DFT results

an isolated slab with 6 metal-atom layers built from bulk ferroelectric Pca21 ZrO₂ in the (100) orientation (P ∥ c, 1 HF(ads) per face, 26 Å² cell) was studied in r2SCAN+rVV10 (remark: not checked against measurements; the bare film is only metastable), where its reaction energy per HF taken up by the bare film (negative if exothermic) equals -2.482 eV.

Within r2SCAN on r2SCAN+rVV10 geometries, a free-standing (100) film of 6 cation layers cut from polar orthorhombic (Pca21) HfO2 (polar axis c, with 1 × (O replaced by 2 F) on each face per 25 Å² cell) (remark: not checked against measurements; the bare film is only metastable) is found to have a reaction energy relative to the bare film per O replaced by 2 F, consuming HF and releasing H₂O (negative if favorable) of -2.695 eV.

an isolated slab with 6 metal-atom layers built from bulk ferroelectric Pca21 Hf₀.₅Zr₀.₅O₂ in the (010) orientation (polar c axis, layer-by-layer Hf/Zr ordering, 2 adsorbed HCl per face per 27 Å² surface unit cell) was studied in LDA on r2SCAN+rVV10 geometries (remark: not checked against measurements; the bare film is only metastable), where its reaction energy per HCl taken up by the bare film (negative if exothermic) equals -2.144 eV.

free-standing wz-AlN(0001) (bulk space group P6_3mc, thickness of 7 cation layers) (2×2 slab, positive and negative faces covered with OH⁻ and H⁺, respectively, at 3 per 33 Å² each) was studied in PBEsol on r2SCAN+rVV10 geometries (remark: not checked against measurements; the bare film is only metastable), where its E(products) − E(reactants) per pair of charges put on the faces when the bare slab takes up H₂O equals -5.219 eV.

Within PBEsol on r2SCAN+rVV10 geometries, a free-standing θ-Al₂O₃(001) slab (C2/m) with 6 cation layers (indexing cell 11.8 × 2.9 × 5.6 Å, surface cell 2×1, NH₃ coverage per face: 1 per 34 Å²) (remark: not checked against measurements) is found to have a reaction energy per NH₃ taken up by the bare film (negative if exothermic) of -1.854 eV.